Simulation summary

Task: estimate the TPSS result for Y$_{2}$Cu$_{2}$Te [P$\bar{6}$m2].
Answer: density of electronic states g(E) within roughly 0.4 eV on either side of the Fermi level 0.619 states/eV per atom